Calculated properties

[r²SCAN+rVV10] hydroxylated α-cristobalite SiO2(101) (single silanols, 4.9 OH/nm²), band of the O-H stretch of OH bonded to Hf and Si (one mode per cell) at the reacting site after the step O-HfCl3* + MeNH2 → O-HfCl2(NHMe)* + HCl (earlier: HfCl4 binds at O-H and loses Cl as HCl), 1.6 nm² cell (remark: not checked against measurements; the product may have lower forms): IR intensity per cell with the field normal to the surface = 15 km/mol
[rev-vdW-DF2] β-phase Si3N4 (0001) surface with areal densities of 6.0 NH2/nm² and 6.0 NH/nm², band of the Si-N stretch of NH2 bonded to Si (2 modes per cell) at the reacting site before the step N-H* + SiMe3Cl → N-SiMe3* + HCl, 1.5 nm² cell (remark: not checked against measurements): IR intensity per cell with the field normal to the surface = 40 km/mol
[GGA-PBEsol] (111) face of silicon with one OH grafted onto each outermost silicon atom, band of the rock of CH3 bonded to Si (mixed with the antisymmetric Si-C stretch of CH3 bonded to Si; the 2nd highest in wavenumber of 3 such; 2 modes per cell) at the reacting site after the step O-H* + SiMe3(NMe2) → O-SiMe3* + HNMe2, 1.2 nm² cell (remark: not checked against measurements; an idealized termination; the product may have lower forms; rough, from few k-points): I_IR per cell (in-plane, x + y) = 82 km/mol